| crystal | symmetry | method | result |
|---|---|---|---|
| Rh2Zn2Ga | P4/mbm | r2SCAN | ε″ (interband, 3 eV) 13; ε″ (interband, 5 eV) 10 |
| Fe6Al2B | Fm-3m | r2SCAN | ε″ (interband, 0.5 eV) 86; ε″ (interband, 0.75 eV) 30; ε″ (interband, 1 eV) 24; ε″ (interband, 1.25 eV) 19; ε″ (interband, 1.5 eV) 22; ε″ (interband, 2 eV) 17 |
| Ti3C2Sb | P6_3/mmc | r2SCAN | ε″ (interband, 0.5 eV) 79; ε″ (interband, 0.75 eV) 38; ε″ (interband, 1 eV) 34; ε″ (interband, 1.25 eV) 31; ε″ (interband, 1.5 eV) 22; ε″ (interband, 2 eV) 13 |
| CrCoRuSi | F-43m | r2SCAN | ε″ (interband, 0.5 eV) 30; ε″ (interband, 0.75 eV) 15; ε″ (interband, 1 eV) 24; ε″ (interband, 1.25 eV) 20; ε″ (interband, 1.5 eV) 16; ε″ (interband, 2 eV) 17 |